First-principles data

| Formula | Symmetry | System | Theory | Remark | Result |
|---|---|---|---|---|---|
| amorphous InGaZnO4 (cooled at 3 K/ps) | - | O atom (bonded to 1 Ga and 3 Zn; 3.89 Å from the defect) at an O vacancy (charge +2; the missing O was bonded to 2 In and 1 Zn; nearest metals In at 2.2 Å, Zn at 2.5 Å, Ga at 2.9 Å, In at 3.4 Å and Zn at 3.5 Å) | HSE06 on r2SCAN geometries | such values missed their lab check; a learned potential made the glass | ¹⁷O QCC (C_Q) -3.58 MHz |
| bare C54-TiSi2(001) | - | reaction [C6H6N]* + MoCl5 → Cl* + [C6H6N]MoCl4 at a full inhibitor layer of aniline (bound by aniline → C6H6N* + H*; 4.5 per nm²), 1.57 nm² cell, gas at 10 Pa | transition-state theory on optB88-vdW//r2SCAN+rVV10 | not checked against measurements; from a constrained structure, not a true saddle; the slab has a lower form; with estimated vibrations | log10(k_rev/s⁻¹) at 400 °C 12.0; log10 of the reaction probability at 400 °C -13.9 |
| nickel monosilicide | Pnma, orthorhombic | substrate-free layer, 1.84 nm thick, parallel to the (010) plane, 11 ML thick | PBEsol on rescaled r2SCAN geometries | - | Fermi-level DOS per atom 0.356 states/(eV atom) |
| two H trapped at one O vacancy in amorphous In–Ga–Zn–O with an In:Ga:Zn cation ratio of 2:1:1 | - | - | HISS | a learned potential made the glass; not checked against measurements; a larger cell would probably lower r2SCAN's barrier at some sites | σ over sites of the lowest single-step Ea (2 M–H → H2, q = 0) 0.24 eV |
| HfO2 | P21/c | baddeleyite structure, axes a < b < c, β = 100°, in compression along [001], other stresses relaxed | PBEsol | the structure may change to another form before the highest stress; past the first instability in r2SCAN | compressive true stress σ_true at 20% compressive strain 47.9 GPa; compressive true stress σ_true at 22% compressive strain 63.0 GPa; compressive true stress σ_true at 24% compressive strain 72.5 GPa; compressive true stress σ_true at 25% compressive strain 73.4 GPa; compressive true stress σ_true at 26% compressive strain 72.1 GPa; compressive true stress σ_true at 27% compressive strain 73.5 GPa |
| wurtzite GaN co-doped with Zn (4.17% of cation sites) and Si (4.17% of cation sites) | - | stress-free, Ga44Zn2Si2N48 SQS supercell, one configuration | r2SCAN+rVV10 | - | mean net Bader charge of Ga 1.67 e; mean net Bader charge of Zn 1.12 e; mean net Bader charge of Si 3.15 e; mean net Bader charge of N -1.71 e |
| In_Ir in IrSi(011) (Si-terminated, site depth 0.6 Å) | - | cell edges b₀ < a₀ < c₀, In sits off the site in the optimized structure | rev-vdW-DF2 | this method missed its lab check on pure metals | energy change on replacing one iridium atom with indium drawn from gaseous InH3 less 3/2 H2, the removed atom going to solid iridium -1.86 eV |
| dissociation of an isolated BF2I molecule into BFI and F⁻ upon capture of a free electron | - | - | ωB97M-V//ωB97X-D3(BJ) | not checked against measurements | Eth (thermochemical, 0 K) 3.83 eV |
| vacant O site with NH introduced, near the interface of amorphous Al2O3 on amorphous In3GaZn2O8 | - | 0.4 angstroms inside the Al2O3 (amorphous) from interface 1 | HSE06 | one site in one model; a lower structure may be missing; not checked against measurements | passivation reaction energy (exothermic negative), chemical potentials from N2 and H2 molecules, Fermi level at midgap of amorphous In3GaZn2O8 2.99 eV; reaction energy of defect + NH3 → passivated defect + H2 (negative if exothermic), Fermi level at mid-gap of amorphous In3GaZn2O8 4.10 eV |
| CsHg | P-1, triclinic | r2SCAN-relaxed structure, a < b < c | HSE06 | - | resistivity × mean free path (constant MFP, based on direction-averaged conductivity) 48.5 ×10⁻¹⁶ Ω m² |
| the gas-phase dissociative ionization e⁻ + Si(OEt)3 → Si(OEt)2⁺ + OEt + 2 e⁻ | - | - | ωB97M-V//ωB97X-D3(BJ) | not checked against measurements; a structure keeps a stray imaginary mode | Eth (thermochemical, 0 K) 10.97 eV |
| clean W(110) | - | reaction [C4H7O]* + Hf(MeCp)2Me(OMe) → Me* + [C4H7O]Hf(MeCp)2(OMe)* (Hf(MeCp)2Me(OMe) = methoxo(methyl)bis(methylcyclopentadienyl)hafnium) at a full inhibitor layer of butanal (bound by butanal → C4H7O* + ½ H2; 4.0 per nm²), in-plane cell area 1.48 nm² | rev-vdW-DF2//r2SCAN+rVV10 | not checked against measurements; a product has no bond to the surface, and might desorb | reaction energy to the adsorbed products, relative to the separated reactants -0.45 eV |
| cobalt metal | P6_3/mmc, hexagonal | under [0001] uniaxial compressive stress | PBEsol | - | [2-1-10] lateral strain at a longitudinal compressive strain of 12% 4.2 %; [2-1-10] lateral strain at a longitudinal compressive strain of 14% 5.4 %; [2-1-10] lateral strain at a longitudinal compressive strain of 16% 7.1 %; [2-1-10] lateral strain at a longitudinal compressive strain of 17% 8.1 %; [2-1-10] lateral strain at a longitudinal compressive strain of 18% 9.4 % |
| tetragonal P42/nmc phase of Hf0.5Zr0.5O2 with Al (6.25% of cation sites) and Ce (3.12% of cation sites), charge-balanced by vacancies on 1.56% of the O sublattice | - | stress-free, Zr15Hf14Al2CeO63 SQS supercell, one configuration | r2SCAN+rVV10 | not checked against measurements; the tetragonal cell is distorted, and is tetragonal only on average | shortest cell edge in the pseudocubic setting 5.067 Å; intermediate pseudo-cubic cell parameter 5.083 Å; longest pseudocubic lattice parameter 5.202 Å |
| amorphous indium gallium zinc oxide with an atomic ratio of In:Ga:Zn = 10:1:1 | - | O atom (bonded to 4 In; 3.05 Å from the defect) at interstitial H (charge -1; as a hydroxyl; nearest metals In at 2.4 Å, In at 2.5 Å, In at 2.6 Å, In at 2.9 Å and In at 3.1 Å) | r2SCAN | such values missed their lab check; a learned potential made the glass; it may ionize in a larger cell; metals trap two of the electrons, and in HSE06 such forms are almost never as stable as charge +1; the sign means little, as η is near 1 | ¹⁷O QCC (C_Q) 1.23 MHz; EFG asymmetry parameter η 0.90 |
| zinc blende AlN with Er on 33.3% of the cation sites | - | stress-free, one quasi-random Al32Er16N48 cell | r2SCAN+rVV10 | - | mean net Bader charge of Al 2.48 e; mean net Bader charge of Er 1.87 e; mean net Bader charge of N -2.27 e |
| adlayer of EtCp on Si-terminated CoSi2(111) | - | slab cell with a surface area of 1.12 nm² | RPBE//rev-vdW-DF2 | not checked against measurements | adlayer formation energy per adsorbate at 0.9/nm², with gaseous CH4 and H2 as reference states 8.43 eV; adlayer formation energy per adsorbate at 1.8/nm², with gaseous CH4 and H2 as reference states 8.63 eV; adlayer formation energy per adsorbate at 2.7/nm², with gaseous CH4 and H2 as reference states 8.73 eV; adlayer formation energy per adsorbate at 3.6/nm², with gaseous CH4 and H2 as reference states 8.90 eV |
| amorphous Al2O3 with 7.2 OH per 100 Å² of surface | - | reaction imidazole → N2C3H3* + H* (by N-H scission), in-plane cell area 1.11 nm² | ωB97M-V//r2SCAN+rVV10 | not checked against measurements; one patch of a glass that a learned potential made; the product is barely a minimum; the slab has a lower form | reaction energy to the adsorbed products, relative to the separated reactants 0.14 eV |
| the reaction Mo(PhMe)2(g) + 28 N2O(g) → Mo(s) + 14 CO2(g) + 8 H2(g) + 28 N2(g) | - | - | RPBE//rev-vdW-DF2 | this method missed its lab check, putting depositions too far uphill | electronic reaction energy ΔEr -66.10 eV; ΔG at 200 °C with each gas at 1 bar -82.89 eV; ΔG at 300 °C with each gas at 1 bar -85.85 eV; ΔG at 400 °C with each gas at 1 bar -88.87 eV |
| third transition state in the aqueous cleavage of the Si-N bond of SiF3-N(SiH3)2 (a cluster model of silicon nitride) by water (helped by H2PO4⁻) | - | 3 further explicit waters, etchant at 1 mol/L, associative path; at this point: Si-O breaks and H transfer | ωB97M-V/SMD//B3LYP-D4 | - | Si-N Wiberg bond order (bond to the leaving group) 0.65; IAO charge on the central Si atom 1.91 e; IAO charge q(N) of the leaving atom -1.32 e |
| amorphous TiO2 with 4.1 OH per nm² | - | bis(ethylcyclopentadienyl)ruthenium adsorbed on a full inhibitor layer of aniline (bound by aniline + OH* → C6H6N* + H2O; 2.7 per nm²), 1.46 nm² cell | transition-state theory on rev-vdW-DF2//r2SCAN+rVV10 | not checked against measurements; one patch of a glass that a learned potential made; with estimated vibrations | Arrhenius activation energy for molecular desorption (250 °C) 0.91 eV; log10 of the molecular desorption rate constant in s⁻¹ at 150 °C 7.4; log10 of the molecular desorption rate constant in s⁻¹ at 250 °C 9.5; log10 of the molecular desorption rate constant in s⁻¹ at 350 °C 10.9 |
| Rh(111) + adatom | - | reaction Rh(hfac)* + Hhfac(g) → Rh(hfac)2* + 0.5 H2(g) at the added Rh atom (originally bonded to 3 Rh), 1.55 nm² slab cell | r2SCAN+rVV10 | not checked against measurements; crowded by its periodic images; its electronic state is in doubt; r2SCAN+rVV10's magnetism here may be an artefact | reaction energy of the ligand's uptake -3.03 eV |
| TaBe12 | I4/mmm | r2SCAN structure | r2SCAN + Boltzmann transport with a constant relaxation time | this method missed its lab check on Hall coefficients for a constant mean free path | ordinary low-field Hall coefficient RH for B ∥ a at 295 K (negative for electrons) 3.70 ×10⁻¹⁰ m³/C; ordinary Hall resistivity per unit field ρH/B at 295 K for weak B along c (negative for electron-like conduction) 6.74 ×10⁻¹⁰ m³/C; ordinary Hall coefficient R0 in the weak-field limit at 295 K, averaged over directions (negative for electron-like carriers) 4.72 ×10⁻¹⁰ m³/C |
| gaseous FeCp(CO)2 | - | name: dicarbonyl(cyclopentadienyl)iron | ωB97M-V//ωB97X-D3(BJ) | - | proportion of Fe 3d character in the vertically ionised molecular orbital 69 %; proportion of C 2p character in the vertically ionised molecular orbital 19 %; proportion of O 2p character in the vertically ionised molecular orbital 10 %; root-mean-square (RMS) radius of the orbital from which the electron is removed in vertical ionization 1.4 Å |